Calculated properties

| Formula | Symmetry | Case | Theory | Result |
|---|---|---|---|---|
| layered hexagonal MoMgN2 | - | Mo-site vanadium, 1 of 8 replaced | r2SCAN | lattice constant a 2.907 Å; lattice constant c 10.47 Å; mean distance from the doped site to its 6 nearest neighbours 2.080 Å; change in volume per atom -0.712 % |
| stannite SnHgCu2Se4 | - | Sn-site Ru, 1 of 5 replaced | r2SCAN | lattice constant a 5.841 Å; lattice constant c 11.36 Å; mean distance from the doped site to its 4 nearest neighbours 2.373 Å; change in volume per atom -1.922 % |
| zircon-type scandium vanadate | I41/amd, No. 141 | Sc-site Ir, 1 of 6 replaced | r2SCAN | lattice constant a 6.735 Å; lattice constant c 6.160 Å; mean distance from the doped site to its 8 nearest neighbours 2.318 Å; change in volume per atom -0.698 % |
| Co3Pt2Ni3 | P-4m2 | - | PBEsol | lattice constant a 3.616 Å; lattice constant c 7.169 Å |
| TlSe-type InGaTe2 | I4/mcm | Hf substituting for In, 1 in 8 | r2SCAN | lattice constant a 8.261 Å; lattice constant c 6.900 Å |
| YSc2CBi | P2/m, No. 10 | Bi-site Sb, 1 of 6 replaced | r2SCAN | lattice constant a 4.585 Å; lattice constant b 4.587 Å; lattice constant c 4.894 Å; mean distance from the doped site to its 12 nearest neighbours 3.283 Å; change in volume per atom -0.516 % |
| Co2CaSiP | I4mm, No. 107 | - | r2SCAN | lattice constant a 3.802 Å; lattice constant c 9.792 Å |
| GdCdGa | P31m | Li substituting for Ga (next to 6 Cd and 3 Gd), 1 in 9 | PBEsol | lattice constant a 7.173 Å; lattice constant c 4.389 Å; mean distance from the doped site to its 9 nearest neighbours 2.854 Å; change in volume per atom -0.056 % |